Simulation summary

With r2SCAN, we obtain for beryllium on the calcium site in cubic CaF2 a Bader charge of the Be atom (defect charge 0) of 1.79 e and a Bader charge of the Be atom (defect charge -2) of 0.42 e. With r2SCAN, we obtain for beryllium on the lanthanum site in rhombohedral perovskite AlLaO3 a Bader charge of the Be atom (defect charge +1) of 1.76 e and a Bader charge of the Be atom (defect charge -1) of 1.75 e. Calculations on Be on Hf's site in HfZrO4 (P21) (an ordered alloy) with r2SCAN (remark: this charge state isn't settled) yield a Bader charge of the Be atom (defect charge +4) of 1.76 e, a Bader charge of the Be atom (defect charge +2) of 1.77 e and a Bader charge of the Be atom (defect charge +1) of 1.76 e.